Computed values

[r2SCAN+rVV10] K3H2I3 (C2/m): electron effective mass m* = 0.55 mₑ
[r2SCAN+U] Na2Ce2TiSiO12C2 (P-1): electron effective mass m* = 8.80 mₑ
[r2SCAN] Na2Rh2GeO6 (C2/m): electron effective mass m* = 2.50 mₑ
[r2SCAN+U] sigma-Ni2P2O7 (P21/c): electron effective mass m* = 16.00 mₑ